Calculated properties

We ran r²SCAN+rVV10 on RbAgO2 (space group Cmcm) and found that its magnetic moment per atom is 0.00 μ_B/atom.